Computed values

Formula, Space group, Theory, Remark, ΔEf [eV per atom]
Mo2CoNi, Pmm2, HSE06, doubtful: it includes the strain energy of another functional's geometry, 0.30